Simulation summary

Formula, Symmetry, Theory, Theoretical width of the largest electronic gap close to E_F [eV], Theoretical HOMO-LUMO gap [eV], Maximum atom-resolved spin moment [Bohr magnetons]
triclinic Ca₂NiTe₄O₁₀Cl₂, P1̄, HSE, 4.456, 4.456, 1.719